Calculated properties

* C₂InSiV₄ (space group #187): r²SCAN+D3(BJ)-ATM volume 12.1 Å³/atom
* Ir₆MoZr (space group #123): DFT (r2SCAN) volume 14.9 Å³/atom